Computed values

KBiF4 (P4/mmm)
functional: r2SCAN+rVV10
formation energy: -2.8 eV/atom

BaTeS3 (R3c, #161)
functional: r2SCAN meta-GGA
formation energy: -1.0 eV/atom

TiV3Mn4As4 (P-43m)
functional: DFT (PBE)
theoretical band gap: 0.0 eV

LiNb2S4 (P-3m1, #164)
functional: isotropic Eliashberg theory in PBEsol
superconducting temperature by isotropic Eliashberg theory: 1.4 K